According to r²SCAN, the (111) facet of LuNi₄Sn in F4̄3m (no spin) has a specific surface energy of 1.63 J/m².

At the r²SCAN level, the (111) facet of Mn₂C in Pnnm shows a specific surface energy of 2.09 J/m².

According to r2SCAN+rVV10, the (0001) facet of Bi₂TeS₂ in R3̄m has a specific surface energy of 0.14 J/m².

According to r²SCAN, the (101̄3) facet of Ba₄CaMgH₁₂ in P3̄m1 has a specific surface energy of 0.47 J/m².

According to r²SCAN, the (111) surface of Ni20Sn2GeB6 in Fm-3m (no spin) has a specific surface energy of 1.93 J/m².

At the r²SCAN level, the (0001) facet of β-GaS in P6₃/mmc shows a specific surface energy of 0.03 J/m².

At the r²SCAN level, the (101̄1) facet of hP6-WB₂ shows a specific surface energy of 3.50 J/m².

At the r²SCAN level, the (001) facet of Sr₄ON in P2/m shows a specific surface energy of 0.55 J/m².

According to r2SCAN+rVV10, the (111) facet of Re₃As₇ in Im3̄m has a specific surface energy of 1.25 J/m².

According to r2SCAN+rVV10, the (101̄0) facet of In₂Se in P3̄m1 has a specific surface energy of 0.37 J/m².

According to r²SCAN, the (303̄1) facet of MnPd₃ in P6₃/mmc has a specific surface energy of 1.59 J/m².

At the r2SCAN+rVV10 level, the (101̄7) facet of NaBiTeSe in R3m shows a specific surface energy of 0.46 J/m².